Simulation summary

* gas-phase oxidative addition Ir(hfac)(CO) + N2H4 → Ir(hfac)(NH2)2(CO), hfac: hexafluoroacetylacetonate: ωB97X-D3(BJ) Hirshfeld charge of Ir in the first reactant 0.16 e, interatomic distance of the second reactant's N–N bond involved in the reaction 1.42 angstrom, Mayer bond order of the reacting N–N bond in the second reactant 1.08, Hirshfeld charge q(N) at the reaction centre of the second reactant -0.23 e